Relaxed structures from a DFT study of Al on Si's site at the Si core of the 30° Shockley partial in SiC (F-43m)

They can include metastable forms and reference structures, such as a clean host or a free molecule. Learned potentials proposed many of the starting structures, and made any amorphous part.

The defect in the dipole's cell (AlC288Si287, charge +1), relaxed in r2SCAN:
576
Lattice="16.4965 -15.1155 0.7512 15.6266 15.1155 -0.6638 0 0 12.3218" pbc="T T T"
C 9.607 7.227 -0.27
Si 20.337 5.351 -0.16
C 20.321 7.226 -0.171
Si 11.402 7.853 -0.19
Si 22.091 7.859 -0.23
C 11.418 9.753 -0.174
Si 13.272 2.825 -0.086
Si 18.613 2.832 -0.067
C 13.223 4.71 -0.139
C 18.572 4.714 -0.118
Si 15.003 5.337 -0.118
C 14.986 7.224 -0.133
Si 16.766 7.85 -0.128
C 16.771 9.736 -0.108
Si 13.216 10.371 -0.115
Si 18.548 10.362 -0.126
C 18.569 12.246 -0.077
C 13.258 12.267 -0.051
Si 11.668 0.3 0.044
Si 16.937 0.311 0.041
C 16.853 2.197 -0.046
Si 15.064 12.897 -0.029
C 9.975 -0.363 0.116
C 15.177 -0.32 0.055
Si 9.988 -2.252 0.228
Si 20.632 -2.201 0.202
C 22.519 -5.338 0.326
C 6.463 -5.393 0.45
Si 8.253 -4.815 0.363
Si 24.313 -4.694 0.398
C 8.273 -2.995 0.358
C 24.322 -2.765 0.354
Si 4.707 -2.234 0.543
Si 26.169 -2.191 0.624
C 4.736 -0.338 0.653
Si 3.05 0.318 0.736
C 31.669 -0.321 0.83
C 26.4 -0.328 0.855
Si 29.915 0.321 0.877
C 3.238 2.209 0.908
Si 5.06 2.818 0.972
Si 26.528 2.917 1.129
C 5.098 4.711 1.058
C 26.555 4.781 1.161
Si 6.904 5.314 1.191
Si 8.707 7.866 1.245
C 7.369 -0.503 1.257
Al 24.76 0.499 1.33
C 8.786 2.144 1.318
C 24.768 2.392 1.272
C 10.525 4.7 1.331
Si 22.992 5.391 1.294
C 22.984 7.255 1.294
Si 10.566 2.808 1.387
Si 21.256 2.853 1.426
C 15.903 4.71 1.431
C 21.233 4.731 1.372
Si 12.313 5.333 1.383
Si 17.676 5.34 1.422
C 12.303 7.226 1.363
C 17.657 7.223 1.408
Si 14.092 7.851 1.403
Si 19.431 7.852 1.38
C 14.104 9.742 1.423
C 19.43 9.731 1.396
Si 15.892 10.368 1.441
C 14.181 2.195 1.479
C 19.508 2.204 1.479
Si 15.95 2.825 1.482
C 15.932 12.259 1.497
Si 17.721 12.894 1.488
C 12.526 -0.325 1.623
C 17.838 -0.32 1.596
C 23.088 -0.325 1.605
Si 9.002 0.268 1.571
Si 14.281 0.309 1.589
Si 19.586 0.318 1.581
C 14.398 -12.902 1.679
Si 16.188 -12.272 1.662
C 16.23 -10.382 1.725
Si 18.018 -9.757 1.739
Si 16.219 -4.72 1.741
C 16.171 -2.835 1.693
Si 12.61 -2.21 1.708
Si 17.938 -2.206 1.694
Si 12.697 -9.726 1.772
C 12.694 -7.85 1.793
C 18.03 -7.867 1.765
Si 14.467 -7.227 1.763
Si 19.818 -7.244 1.803
C 19.807 -5.353 1.787
C 14.446 -5.345 1.752
Si 10.888 -4.733 1.814
Si 21.592 -4.724 1.839
C 10.855 -2.853 1.78
C 21.554 -2.837 1.781
Si 7.359 -2.304 1.838
Si 23.331 -2.171 1.821
C 23.414 -7.89 1.923
Si 9.136 -7.245 1.893
C 9.125 -5.379 1.906
C 25.216 -5.336 1.971
Si 5.576 -4.763 2.005
C 5.589 -2.893 2.033
Si 27.019 -4.73 2.109
Si 5.798 0.273 2.11
C 27.051 -2.83 2.181
Si 28.872 -2.215 2.25
C 2.189 -0.327 2.266
Si 0.444 0.316 2.311
C 29 -0.317 2.403
Si 27.263 0.345 2.467
C 5.99 2.152 2.502
C 27.376 2.235 2.632
Si 25.658 5.389 2.726
Si 7.817 2.742 2.781
Si 23.875 2.934 2.823
C 7.813 4.662 2.768
C 23.874 4.793 2.82
Si 9.607 5.317 2.844
C 9.608 7.226 2.811
C 13.22 4.707 2.942
Si 20.339 5.353 2.921
C 14.987 7.224 2.947
C 20.323 7.232 2.91
Si 11.403 7.851 2.89
Si 22.093 7.871 2.851
C 11.42 9.749 2.905
C 11.484 2.183 2.97
C 16.856 2.197 3.036
C 22.148 2.224 2.957
Si 13.266 2.819 2.996
Si 18.615 2.832 3.015
C 18.574 4.715 2.964
Si 15.002 5.336 2.963
Si 16.768 7.852 2.952
C 16.776 9.741 2.971
Si 13.217 10.369 2.964
Si 18.558 10.367 2.953
C 13.261 12.262 3.026
C 18.599 12.258 3.001
Si 15.06 12.896 3.05
C 15.192 -0.322 3.137
C 20.467 -0.312 3.142
Si 11.586 0.302 3.137
Si 16.942 0.311 3.124
Si 22.202 0.334 3.08
C 17.06 -12.905 3.19
Si 13.531 -12.259 3.24
Si 18.858 -12.276 3.206
C 13.511 -2.84 3.248
Si 15.271 -2.207 3.222
C 9.792 -0.343 3.216
C 13.567 -10.373 3.296
C 18.905 -10.386 3.28
Si 20.702 -9.767 3.338
Si 15.348 -9.747 3.275
C 15.354 -7.861 3.299
Si 11.802 -7.232 3.346
Si 17.135 -7.236 3.302
C 11.785 -5.357 3.339
C 17.118 -5.349 3.29
Si 13.552 -4.722 3.294
Si 18.897 -4.725 3.309
C 18.847 -2.837 3.258
Si 9.945 -2.219 3.313
Si 20.617 -2.2 3.277
C 10.031 -7.865 3.406
C 20.719 -7.87 3.357
Si 22.514 -7.248 3.435
C 22.515 -5.34 3.406
Si 8.218 -4.734 3.45
C 8.18 -2.817 3.45
C 24.31 -2.769 3.427
C 6.455 -5.373 3.531
Si 24.309 -4.692 3.475
Si 4.768 -2.243 3.619
Si 26.139 -2.182 3.713
C 4.947 -0.35 3.71
Si 3.147 0.302 3.799
C 31.659 -0.323 3.909
C 26.28 -0.278 3.976
Si 29.919 0.322 3.954
C 3.261 2.197 3.981
Si 5.074 2.808 4.045
C 5.104 4.707 4.13
Si 26.523 2.901 4.206
C 26.544 4.768 4.244
C 24.746 2.353 4.339
Si 6.907 5.314 4.268
Si 8.708 7.868 4.324
C 8.752 2.125 4.418
C 10.518 4.691 4.414
Si 22.989 5.4 4.372
C 12.302 7.222 4.443
C 22.982 7.262 4.374
Si 10.553 2.794 4.475
Si 21.263 2.852 4.499
C 15.904 4.71 4.512
C 21.233 4.732 4.455
Si 12.31 5.328 4.464
Si 17.676 5.34 4.503
C 17.657 7.223 4.489
Si 14.091 7.849 4.483
Si 19.43 7.851 4.461
C 14.105 9.741 4.503
C 19.428 9.729 4.48
Si 15.893 10.368 4.52
C 23.077 -0.311 4.614
C 14.184 2.194 4.557
C 19.512 2.205 4.565
Si 15.952 2.825 4.562
C 15.934 12.26 4.573
Si 17.723 12.895 4.561
Si 16.185 -12.268 4.741
C 12.534 -0.328 4.672
C 17.836 -0.32 4.688
Si 14.284 0.309 4.653
Si 19.583 0.319 4.663
Si 24.713 0.534 4.669
C 14.397 -12.9 4.757
C 16.23 -10.38 4.805
Si 18.017 -9.753 4.82
C 18.03 -7.863 4.845
Si 14.465 -7.23 4.845
C 14.445 -5.347 4.836
Si 16.218 -4.721 4.823
C 10.857 -2.857 4.835
C 16.171 -2.835 4.778
Si 12.61 -2.212 4.776
Si 17.937 -2.206 4.777
Si 8.93 0.261 4.823
Si 12.692 -9.733 4.853
C 12.69 -7.855 4.876
Si 19.818 -7.241 4.883
C 19.809 -5.349 4.867
Si 10.889 -4.735 4.881
Si 21.594 -4.719 4.917
C 21.553 -2.827 4.858
Si 23.327 -2.167 4.883
C 23.416 -7.889 5.001
Si 9.135 -7.245 4.954
C 9.126 -5.381 4.952
C 25.218 -5.333 5.048
Si 5.573 -4.768 5.098
C 5.577 -2.902 5.146
Si 7.337 -2.297 5.1
Si 27.024 -4.729 5.183
C 27.061 -2.828 5.249
Si 28.883 -2.217 5.325
C 2.201 -0.324 5.313
Si 0.451 0.316 5.369
Si 5.722 0.29 5.363
C 29.025 -0.32 5.47
Si 27.299 0.334 5.547
C 5.957 2.177 5.601
C 7.341 -0.49 5.679
C 27.379 2.228 5.71
C 7.808 4.67 5.85
Si 25.66 5.4 5.806
Si 7.798 2.757 5.872
Si 23.888 2.959 5.909
C 23.876 4.807 5.899
Si 9.605 5.319 5.925
C 9.608 7.228 5.89
Si 22.091 7.862 5.934
C 11.501 2.185 6.049
C 22.165 2.229 6.041
C 13.223 4.71 6.022
C 18.573 4.714 6.046
Si 15.003 5.337 6.043
Si 20.338 5.351 6.001
C 14.986 7.224 6.028
C 20.321 7.227 5.991
Si 11.404 7.852 5.969
Si 16.766 7.851 6.032
C 11.421 9.751 5.983
Si 13.219 10.37 6.045
Si 18.548 10.362 6.034
C 16.855 2.197 6.119
Si 13.272 2.824 6.075
Si 18.615 2.832 6.096
C 16.771 9.737 6.052
C 18.569 12.247 6.083
C 13.264 12.265 6.108
Si 15.068 12.897 6.131
C 15.178 -0.319 6.222
C 20.492 -0.311 6.229
Si 11.668 0.3 6.206
Si 16.937 0.312 6.209
Si 22.221 0.34 6.156
C 17.064 -12.904 6.264
Si 13.534 -12.261 6.318
Si 18.863 -12.276 6.281
C 13.502 -2.835 6.33
C 18.856 -2.833 6.34
Si 15.266 -2.204 6.304
C 9.975 -0.363 6.277
C 13.569 -10.374 6.376
C 18.908 -10.385 6.355
Si 20.705 -9.769 6.415
Si 15.35 -9.747 6.355
C 15.356 -7.86 6.38
C 20.723 -7.869 6.436
Si 11.8 -7.226 6.427
Si 17.137 -7.235 6.382
C 11.778 -5.348 6.421
C 17.122 -5.347 6.371
Si 13.548 -4.718 6.375
Si 18.901 -4.721 6.39
Si 9.989 -2.252 6.39
Si 20.628 -2.199 6.359
C 10.025 -7.847 6.487
Si 22.517 -7.245 6.514
C 22.522 -5.333 6.484
Si 8.253 -4.814 6.525
C 8.274 -2.994 6.519
C 24.33 -2.749 6.501
C 6.463 -5.392 6.613
Si 24.317 -4.685 6.552
Si 4.707 -2.234 6.704
Si 26.18 -2.191 6.791
C 4.736 -0.338 6.813
Si 3.051 0.319 6.896
C 31.68 -0.321 6.99
Si 29.929 0.32 7.037
Si 24.786 0.532 7.047
C 26.428 -0.316 7.088
C 3.238 2.21 7.068
Si 5.06 2.819 7.132
C 5.099 4.712 7.218
Si 26.546 2.913 7.285
C 26.554 4.775 7.32
C 7.368 -0.502 7.418
C 24.789 2.347 7.426
Si 6.905 5.316 7.352
Si 8.708 7.867 7.404
C 8.786 2.144 7.479
Si 10.566 2.808 7.548
C 10.525 4.7 7.492
C 21.236 4.733 7.536
Si 12.313 5.333 7.544
Si 22.993 5.396 7.458
C 12.304 7.225 7.524
C 22.984 7.258 7.462
Si 19.431 7.852 7.541
C 14.181 2.195 7.641
C 19.518 2.206 7.645
Si 15.95 2.826 7.644
Si 21.266 2.856 7.578
C 15.903 4.711 7.593
Si 17.676 5.341 7.584
C 17.657 7.224 7.569
Si 14.092 7.85 7.564
C 14.105 9.742 7.585
C 19.43 9.732 7.558
Si 15.893 10.369 7.602
Si 17.722 12.894 7.65
C 23.218 -0.269 7.73
Si 9.001 0.268 7.732
Si 19.601 0.323 7.747
C 15.934 12.259 7.659
C 14.403 -12.901 7.836
Si 16.19 -12.27 7.821
C 12.526 -0.325 7.785
C 17.851 -0.317 7.769
Si 14.281 0.31 7.752
C 16.233 -10.38 7.885
Si 18.021 -9.754 7.9
Si 12.699 -9.728 7.931
C 18.034 -7.862 7.925
Si 14.468 -7.227 7.924
C 14.448 -5.345 7.914
C 19.817 -5.342 7.947
Si 16.222 -4.718 7.903
C 10.856 -2.852 7.942
C 16.176 -2.832 7.856
C 21.579 -2.81 7.937
Si 12.61 -2.209 7.87
Si 17.944 -2.203 7.858
C 12.694 -7.851 7.953
Si 19.823 -7.238 7.963
Si 10.888 -4.732 7.975
Si 21.605 -4.71 7.996
Si 7.359 -2.303 7.999
Si 23.366 -2.153 7.969
C 23.415 -7.888 8.083
Si 9.136 -7.243 8.055
C 9.125 -5.378 8.068
C 25.219 -5.332 8.128
Si 5.575 -4.762 8.167
C 5.589 -2.892 8.194
Si 27.026 -4.737 8.267
C 27.067 -2.841 8.336
Si 5.798 0.273 8.271
Si 28.887 -2.215 8.411
C 2.192 -0.326 8.428
Si 0.449 0.316 8.473
C 29.03 -0.318 8.565
Si 27.304 0.345 8.616
C 5.989 2.152 8.663
C 27.393 2.233 8.79
Si 7.817 2.742 8.942
C 7.813 4.662 8.929
Si 25.667 5.389 8.884
Si 23.897 2.923 8.97
C 23.889 4.777 8.977
Si 9.607 5.317 9.004
C 9.608 7.226 8.971
Si 22.092 7.872 9.014
C 11.483 2.183 9.131
C 22.17 2.237 9.121
C 13.219 4.707 9.103
C 18.574 4.717 9.125
Si 15.001 5.337 9.124
Si 20.339 5.354 9.082
C 14.986 7.225 9.109
C 20.323 7.232 9.071
Si 11.404 7.849 9.051
Si 16.767 7.853 9.113
C 11.421 9.746 9.066
C 16.776 9.741 9.133
Si 13.218 10.368 9.126
Si 18.557 10.368 9.115
Si 22.269 0.37 9.223
C 16.858 2.199 9.197
Si 13.265 2.819 9.157
Si 18.617 2.835 9.176
C 13.263 12.261 9.19
C 18.599 12.259 9.163
Si 15.063 12.896 9.213
C 15.195 -0.32 9.299
C 20.537 -0.305 9.309
Si 11.585 0.302 9.298
Si 16.947 0.314 9.287
C 17.062 -12.903 9.351
Si 13.545 -12.257 9.399
Si 18.859 -12.275 9.367
C 18.907 -10.384 9.441
Si 15.353 -9.744 9.436
C 13.513 -2.839 9.409
C 18.867 -2.827 9.42
Si 15.273 -2.205 9.384
Si 20.645 -2.196 9.44
C 9.791 -0.343 9.377
C 13.572 -10.371 9.456
Si 20.703 -9.765 9.499
C 15.358 -7.857 9.46
C 20.722 -7.866 9.518
Si 11.804 -7.232 9.506
Si 17.139 -7.232 9.462
C 11.787 -5.356 9.5
C 17.125 -5.343 9.451
Si 13.554 -4.721 9.455
Si 18.907 -4.718 9.47
Si 9.944 -2.219 9.474
C 10.033 -7.866 9.567
Si 22.516 -7.245 9.595
C 22.521 -5.333 9.566
Si 8.217 -4.733 9.611
Si 24.315 -4.693 9.634
C 8.179 -2.817 9.611
C 24.326 -2.762 9.587
C 6.455 -5.372 9.693
Si 4.768 -2.243 9.78
Si 26.161 -2.208 9.861
C 4.947 -0.35 9.871
Si 3.147 0.303 9.961
C 26.333 -0.304 10.099
C 31.667 -0.323 10.074
Si 29.931 0.324 10.116
C 3.261 2.197 10.143
Si 5.074 2.808 10.206
C 5.104 4.707 10.291
Si 26.559 2.907 10.361
C 26.55 4.768 10.403
Si 6.906 5.314 10.429
Si 24.778 0.517 10.456
C 24.784 2.311 10.506
Si 22.993 5.391 10.531
C 22.984 7.254 10.532
Si 8.708 7.866 10.485
C 8.752 2.125 10.578
Si 10.552 2.794 10.635
C 10.517 4.692 10.575
C 21.235 4.731 10.614
Si 12.31 5.328 10.626
C 12.301 7.222 10.606
C 17.656 7.223 10.65
Si 14.09 7.849 10.645
Si 19.429 7.851 10.622
C 19.427 9.729 10.641
C 14.183 2.195 10.717
C 19.517 2.205 10.722
Si 15.951 2.826 10.722
Si 21.264 2.854 10.665
C 15.903 4.711 10.672
Si 17.675 5.341 10.663
C 14.104 9.741 10.666
Si 15.892 10.368 10.682
C 15.933 12.26 10.736
Si 17.723 12.895 10.723
C 12.533 -0.328 10.831
C 17.853 -0.317 10.842
Si 14.283 0.309 10.812
Si 19.606 0.322 10.825
C 14.403 -12.897 10.92
Si 16.189 -12.266 10.903
C 16.177 -2.832 10.937
Si 12.61 -2.212 10.936
Si 17.946 -2.203 10.937
C 23.214 -0.282 10.859
C 16.232 -10.378 10.966
Si 18.02 -9.75 10.981
Si 12.699 -9.73 11.014
C 12.692 -7.853 11.036
C 18.033 -7.86 11.006
Si 14.468 -7.228 11.006
Si 19.822 -7.237 11.045
C 14.448 -5.345 10.996
C 19.816 -5.342 11.029
Si 10.889 -4.736 11.042
Si 16.222 -4.718 10.984
C 10.856 -2.857 10.996
C 21.579 -2.813 11.022
Si 8.93 0.261 10.984
Si 9.136 -7.247 11.114
C 9.126 -5.383 11.112
Si 21.604 -4.714 11.08
Si 23.37 -2.182 11.071
C 23.416 -7.889 11.162
C 25.217 -5.334 11.211
Si 5.572 -4.767 11.26
Si 27.024 -4.734 11.345
C 5.577 -2.901 11.307
Si 7.337 -2.296 11.261
C 27.06 -2.835 11.408
Si 28.88 -2.216 11.486
C 2.201 -0.324 11.476
Si 0.451 0.316 11.533
Si 5.722 0.29 11.525
C 29.016 -0.316 11.622
Si 27.292 0.353 11.717
C 7.341 -0.49 11.841
C 5.957 2.177 11.762
C 27.385 2.238 11.875
Si 7.798 2.757 12.033
C 7.808 4.67 12.011
C 23.882 4.785 12.047
Si 25.662 5.396 11.969
Si 23.879 2.93 12.091
Si 9.605 5.319 12.086
C 11.5 2.185 12.21
C 22.156 2.228 12.204
C 17.064 -12.904 12.427
Si 18.863 -12.277 12.442
C 20.506 -0.311 12.381
Si 22.237 0.351 12.364
Si 13.54 -12.256 12.482
C 13.571 -10.371 12.538
C 18.907 -10.385 12.516
Si 15.352 -9.745 12.517
C 15.357 -7.859 12.541
Si 17.138 -7.234 12.543
C 17.122 -5.347 12.532
Si 13.548 -4.718 12.535
C 13.502 -2.835 12.489
C 18.859 -2.833 12.499
Si 15.266 -2.204 12.462
Si 20.704 -9.77 12.576
C 10.024 -7.85 12.646
C 20.721 -7.871 12.597
Si 11.8 -7.227 12.588
C 11.777 -5.349 12.581
Si 18.902 -4.722 12.552
Si 22.515 -7.249 12.676
